Within optB88-vdW//rev-vdW-DF2, the decomposition of adsorbed hexafluoroacetylacetonate to adsorbed CF$_3$C(O)CC(CF$_3$)O and adsorbed H on Rh(100) (hfac: hexafluoroacetylacetonate) (remark: the same calculation in rev-vdW-DF2 missed its lab check) is found to have an activation barrier relative to the adsorbed reactant of 0.68 eV.
A Zn atom (bonded to 4 O; to 5 O without the defect; 2.27 Å from the defect) at an O vacancy holding one H (charge -1; as H on metal; the missing O was bonded to 2 In and 2 Zn; nearest metals In at 1.7 Å, In at 2.1 Å, Zn at 2.3 Å, Zn at 2.3 Å and In at 3.2 Å) in amorphous InGaZnO_x (In/Ga/Zn molar ratio 4/2/3) was studied in LAK on r2SCAN geometries (remark: such values missed their lab check; a learned potential made the glass; metals trap two of the electrons, and in HSE06 such forms are almost never as stable as charge +1), where its ⁶⁷Zn quadrupole coupling C_Q (eQV_zz/h) equals 19.0 MHz.
A Si atom (bonded to 4 C at 1.86 to 1.89 Å; 2.5 Å from the defect's centre; 1.4 Å into the 4H-SiC from the interface at the C face (000-1) of 4H-SiC) at a C dangling bond (backed by three Si) with added NH2 (charge 0; 0.6 Å into the amorphous SiO2 from the interface at the C face (000-1) of 4H-SiC) in a stack of SiO$_2$ on 4H-SiC(0001) and (000-1) was studied in DFT-HSE06 (remark: one small model of the interface), where its ground-state Si partial charge from intrinsic atomic orbitals equals 1.06 e.
The Sn–C complex (SnGa–CO) in β-Ga$_2$O$_3$ (No. 12) (charge +1, on the O site with 3 Ga at 1.84 to 1.94 Å and the Ga site with 6 O at 1.94 to 2.07 Å, atom: Sn with 5 O at 2.05 to 2.20 Å and 1 C at 2.09 Å, part of the defect) was studied in PBEsol ΔSCF on r2SCAN geometries (remark: such values missed their lab check, which had only other elements), where its Sn 3d core-level shift with respect to Sn_Ga in the +1 charge state equals -0.51 eV.
Within r2SCAN+rVV10, isolated Mo_ad on H:Si(100)-(2×1) (one Si–H bond per dimer atom) (reacted surface configurations included) (remark: this method missed its lab check; an atom lies within the surface; it reacts with the surface, and a lower structure may well be missing) is found to have an adatom binding energy E$_b$, free-atom reference (positive = bound) of 3.42 eV.
Within HISS, a Si dangling bond (backed by three Si, a centre of the Pb family) near the interface of SiO$_2$/Si(110) (0.7 Å into the Si from interface 2, total charge 0, reaction: Si• + H2 → Si-H + H) (remark: one path at one site in one model; the bonds that change differ from those named; the same calculation in HSE06 missed its lab check) is found to have a ΔE of reaction, isolated reactants to isolated products of 1.10 eV.
Within r2SCAN with semicore states, an In atom (bonded to 6 O at 2.12 to 2.30 Å) (the lower in coupling of 2 such) in amorphous In-Zn oxide (In:Zn = 2:1) (defect-free, quenched sample 8) (remark: such values missed their lab check, which had only other elements; a learned potential made the glass) is found to have a ¹¹⁵In quadrupolar coupling constant C_Q of 39 MHz.
Within rev-vdW-DF2, the reaction 12 ScSi(s) + [Sc(N(CH3)2)3]2(g) → 8 ScH2(s) + 6 ScN(s) + 12 SiC(s) + 10 H2(g) (remark: this method missed its lab check, putting depositions too far uphill) is found to have a reaction energy without zero-point or thermal corrections of -18.62 eV, a reaction Gibbs energy at 200 °C with all gaseous species at partial pressures of 1 bar of -25.18 eV, a reaction Gibbs energy at 300 °C with all gaseous species at partial pressures of 1 bar of -25.76 eV and a reaction Gibbs energy at 400 °C with all gaseous species at partial pressures of 1 bar of -26.37 eV.
H interstitial in 1:1:1 (In:Ga:Mg) amorphous In-Ga-Mg oxide (154-atom model no. 1) was studied in HISS (remark: a learned potential made the glass; not checked against measurements; corrected for the glass's own relaxation), where its conduction band minimum minus the (+1/-1) transition level from the lowest formation energy over sites in each charge state (only the hydride included for -1) equals -0.43 eV and its CTL (+1/-1) depth from the CBM, most stable site at each charge equals 0.10 eV.
the H$_2$O$_2$-induced oxidation in water of the In–P linkage in an In(OH)$_2$(H$_2$O)–PH$_2$ cluster representing InP (6 extra explicit H2O, [etchant] = 1 M, multistep oxidation pathway) was studied in ωB97M-V/C-PCM//B3LYP-D4 (remark: this method missed its lab check; probably too high, as this functional overestimates saddles with a long O-O bond; the metal has fewer neighbors than in many solids, so may react far more easily than its film; the metal may hold too few waters; ωB97M-V's barriers on metals are below measured ones), where its ΔG‡(25 °C, largest rise from reactants or any earlier minimum) equals 129.2 kJ/mol and its log10 k (Eyring, per bond, k in s⁻¹, 25 °C, 1 M etchant) equals -9.8.
An added N atom (bonded to 1 Ti at 1.78 Å and 2 Zr at 2.09 to 2.15 Å; 2.0 Å into the amorphous ZrO2 from the electrode's outer plane) at N on O's site (2.0 Å into the amorphous ZrO2 from the electrode's outer plane) in a stack of a-ZrO$_2$ between two TiN(001) contacts (5.2 extra O/nm²) was studied in r2SCAN ΔSCF (remark: atoms' shifts narrowly missed their lab check; one small model of the interface), where its N 1s core-electron binding energy (CEBE) from the Fermi level, with one-line calibration to experiment equals 395.35 eV and its E$_B$(N 1s) − mean E$_B$(N 1s, defect-free electrode interior) equals -1.92 eV.
Within DFT-r2SCAN, migration of the Sc$_{\mathrm{Ga}}$–V$_{\mathrm{Ga}}$ pair in 3C-GaP (path: the lowest for long-range travel, charge -3) (remark: a rival form or path lies close; not checked against measurements) is found to have a volume of migration, defined as +∂E$_m$/∂p of -1.1 Å³, a minimum ∂E$_m$/∂ε$_{biax}$ over orientations, (001) plane, tensile strain positive of -42 meV/%, a strain derivative of the migration barrier for biaxial strain in the (001) plane (tensile positive), maximum over orientations of 84 meV/%, a minimum strain derivative of the migration barrier over orientations, uniaxial stress along [110] (tensile strain positive) of -30 meV/% and a max. dE_m/dε over orientations (uniaxial stress ∥ [110], tensile ε > 0) of 78 meV/%.
Ar hopping between interstitial positions in Al3 Ti1 (No. 139) (stable configuration: substitutional Ar on the Al sublattice plus the ejected Al atom) was studied in DFT-r2SCAN (remark: not checked against measurements; the lowest interstitial has a host atom off its site, which may take a high barrier to reach; in the undisturbed crystal it would dissolve less, bind to vacancies much more strongly and perhaps move faster; reaching this path from the most stable site may cost more), where its migration barrier for 3D diffusion without ZPE correction equals 1.91 eV and its activation barrier for 3D migration including zero-point vibrational energy equals 1.91 eV.
bond scission in CH$_3$CH$_2$CH$_2$CH$_2$* yielding CH$_3$CH$_2$CH$_2$CH* + H* on Si-terminated TiSi(210) (axes chosen so that b < c < a) was studied in RPBE//rev-vdW-DF2 (remark: the barrier may be too low, as DFT didn't follow the whole path), where its activation barrier relative to the adsorbed reactant equals 0.84 eV.
Within rev-vdW-DF2, subsurface B interstitial at the Al-terminated NiAl(100) surface (B coverage of 1.5 atoms/nm², most favorable site at most 2.15 Å beneath the surface) (remark: this method missed its lab check on pure metals; a host atom moved far off its site; metastable, as a structure with a displaced host atom lies lower) is found to have a relative energy (on-surface boron taken as zero) of 1.80 eV.
Within DD-PBE0 on HSE06 geometries, an Y-on-Ge substitution (YGe) in rutile GeO$_2$ (charge 0, spin 1/2, about Cs symmetry, nucleus: Ge with 6 O at 1.88 to 1.91 Å, 4.28 Å from the atom with the most spin, mean of 2 alike) (remark: the isotropic part lacks core polarization) is found to have an isotropic component of the germanium-73 hyperfine tensor of 1.31 MHz and a uniaxial part (A∥ − A$_{iso}$)/2 of the Ge-73 hyperfine tensor of -0.10 MHz.
Within RPBE on r2SCAN geometries, one impact of a neutral 25 eV Ar atom on pristine aluminum (100) surface (normal incidence, impact parameters 1.06 Å and 1.96 Å to two topmost Al atoms, T = 0 K, at maximum force on the projectile) (remark: not checked against measurements; one trajectory, not a mean) is found to have an E$_{pot}$ relative to the resting slab plus the isolated projectile of 9.46 eV.
Within PBEsol on r2SCAN geometries, solute Ir atoms in Al1 Sc1 (No. 221) (rich limits from the elemental reference phases or the onset of spontaneous vacancy formation, neglecting secondary compound phases) (remark: the same calculation in r2SCAN missed its lab check; this route is in doubt) is found to have a Q (V_Al mechanism, equilibrium, Sc-rich, from the most stable site) of 3.02 eV and an Al-rich equilibrium activation enthalpy of diffusion via V_Al, with its most stable site as the zero of energy of 3.96 eV.
Within DFT-r2SCAN, a Zn atom (bonded to 4 O; 2.71 Å from the defect) at interstitial H (charge -1; as a hydroxyl; nearest metals Zn at 2.4 Å, Zn at 2.5 Å, Zn at 2.6 Å, Zn at 2.7 Å and In at 2.8 Å) in amorphous InGaZnO_x (In/Ga/Zn molar ratio 1/1/2) (remark: such values missed their lab check; a learned potential made the glass; it may ionize in a larger cell; metals trap two of the electrons, and in HSE06 such forms are almost never as stable as charge +1) is found to have a ⁶⁷Zn quadrupole coupling C_Q (eQV_zz/h) of 7.8 MHz and an EFG tensor asymmetry of 0.60.
Within harmonic transition-state theory on optB88-vdW//rev-vdW-DF2, the surface reaction COOH* → CO* + OH* on the Si termination of HfSi(210) indexed with b < c < a (remark: the same calculation in rev-vdW-DF2 missed its lab check on barriers) is found to have a log10(k$_f$/s⁻¹) at 200 °C of 11.7, a log10(k$_f$/s⁻¹) at 300 °C of 12.0, a log10(k$_f$/s⁻¹) at 400 °C of 12.2 and a log10(k$_{rev}$/s⁻¹) at 300 °C, per site at unit coverages of 0.0.
the dissociation of adsorbed Co(acac)3 into adsorbed Co(acac)2 and adsorbed acac on Co(0001) (acac: acetylacetonate) was studied in harmonic transition-state theory on optB88-vdW//rev-vdW-DF2 (remark: the same calculation in rev-vdW-DF2 missed its lab check on barriers; close to its periodic image, so may depend on the cell's size; it probably has a faster way to split; no saddle, and the path may rise further), where its log10(k$_f$/s⁻¹) at 200 °C equals 10.0, its log10(k$_f$/s⁻¹) at 300 °C equals 10.5, its log10(k$_f$/s⁻¹) at 400 °C equals 10.8, its log10(k$_{rev}$/s⁻¹) at 300 °C, per site at unit coverages equals 8.1 and its log10 of the reaction probability per incident gas molecule at 300 °C equals 0.0.
An O atom (bonded to 3 In; 2.63 Å from the defect) at an O vacancy holding one H (charge -1; as H on metal; the missing O was bonded to 1 In, 1 Ga and 1 Zn; nearest metals Ga at 1.5 Å, In at 1.8 Å, Zn at 2.1 Å, In at 3.6 Å and In at 3.6 Å) in amorphous In-Ga-Zn oxide (In:Ga:Zn = 2:1:1) was studied in DFT-r2SCAN (remark: such values missed their lab check; a learned potential made the glass; it may ionize in a larger cell; metals trap two of the electrons, and in HSE06 such forms are almost never as stable as charge +1), where its ¹⁷O quadrupolar coupling constant C_Q equals 3.81 MHz and its EFG tensor asymmetry equals 0.60.
the MoO$_2$(CH$_3$)I + H → MoO$_2$I + CH$_4$ reaction with all species adsorbed on Mo(111) was studied in harmonic transition-state theory on rev-vdW-DF2 (remark: this method missed its lab check on barriers; a pose with a barely broken bond is lower), where its log10(k$_{rev}$/s⁻¹) at 300 °C, per site at unit coverages equals 4.6.
An O atom (bonded to 4 In; 3.53 Å from the defect) at interstitial H (charge +1; as a hydroxyl; nearest metals In at 2.4 Å, In at 2.6 Å, In at 2.7 Å, Ga at 2.8 Å and Ga at 2.8 Å) in amorphous InGaZnO_x (In/Ga/Zn molar ratio 4/1/1) was studied in LAK on r2SCAN geometries (remark: such values missed their lab check; a learned potential made the glass; includes a lasting rearrangement of the glass), where its ¹⁷O quadrupolar coupling constant C_Q equals -2.10 MHz.